At the r2SCAN with a full core hole level, the mean spectrum of 8 random O atoms in underdense amorphous InGaZnO4 of density 5.53 g/cm³ (pristine, quenched model 2, 1 eV broadening, energies calibrated against the measured ZnO peak) (remark: such values missed their lab check; a learned potential made the glass) shows an E_onset (O K-edge, σ = 0.25 Mb) of 532.02 eV, an absorption-weighted mean photon energy ⟨E⟩ at the O K edge from 528 to 548 eV of 538.63 eV, an oxygen K-edge absorption peak energy (1st of 2 peaks) of 534.2 eV and an energy of the 2nd of 2 peaks in the O K-edge XANES of 545.0 eV.
According to B2GP-PLYP-D3(BJ)//ωB97X-D3(BJ), the gas-phase dissociative electron attachment e⁻ + BuPO3H2 → CH2CH2P(O)(OH)2 + C2H5⁻ (parent molecule: butylphosphonic acid) (remark: not checked against measurements) has a minimum energy thermochemically required for the reaction at 0 K of 3.98 eV.
According to transition-state theory on rev-vdW-DF2//r2SCAN+rVV10, the reaction Mo(C6H6)2 → C12H11Mo* + H* (by C-H scission) at a full inhibitor layer of bis(dimethylamino)dimethylsilane (bound by SiMe2(NMe2)2 → SiC4H12N* + C2H6N*; 1.3 per nm²) on clean (110) surface of tungsten (10 Pa gas pressure, 1.48 nm² cell) (remark: not checked against measurements; a structure isn't fully relaxed; the inhibitors move aside, over an unknown barrier; with estimated vibrations) has a log10 of the probability of reaction per gas-surface collision at 250 °C of -8.5.
At the DFT (r2SCAN) level, O trapped at a vacancy in Pt [Fm-3m] (O next to 3 Pt, including the vacancy's formation, O taken from O2 gas) (remark: not checked against measurements; run without spin, though r2SCAN would give the crystal moments) shows a solution energy E_sol excluding zero-point energy of 1.06 eV and a dissolution energy including zero-point vibrational energy of 1.09 eV.